According to MACE-MPA-0 (machine-learned potential), Zr4CdAg (P4/mmm) has a K_0 of 85 GPa.
At the PBEsol level, V2MoCo9 (#164) shows a K_0 of 284 GPa.
At the PET-OMat-S (machine-learned potential) level, Hf2Nb2Al3 (P6/mmm) shows a K_0 of 134 GPa.
According to PBEsol, Sc2Cu3Ga (R-3m) has a K_0 of 116 GPa.